Calculated properties

hybrid DFT (HSE06) run on changchengite (IrBiS), uniaxial strain ε = -3.6% along [001] finished: average electron effective mass = 0.96 m_e